DFT results

At the r2SCAN level, Al₄Ca₂Pt₃Zn (P4̄m2, #115) shows a real part of the dielectric constant at a wavelength of 633 nm of -15 and an imaginary part of the dielectric function at 633 nm of 15. According to r2SCAN, MgMoRu2 (P4/mmm) has a real part of the dielectric constant at a wavelength of 633 nm of 10 and an imaginary part of the dielectric function at 633 nm of 35.